Calculated properties

According to RPA@r2SCAN, NbW3 (P4/mmm, tetragonal) has a formation energy of -0.04 eV per atom.
According to rVV10, CH5NO2 (Pc, monoclinic) (under an applied pressure of 4 GPa) (remark: without LO-TO splitting) has a highest zone-center phonon of 3199 cm⁻¹.
According to HSE06, LaTlOSe2 (Aem2, orthorhombic) has a theoretical band gap of 1.54 eV.
According to PET-MAD-S 1.6 (machine-learned potential), ordered Ba0.5Ca0.5S (R-3m, rhombohedral) (+1.6% biaxial (0001) strain at constant perpendicular cell length) has a lowest optical phonon at the zone centre (negative if imaginary) of 102.9 cm⁻¹.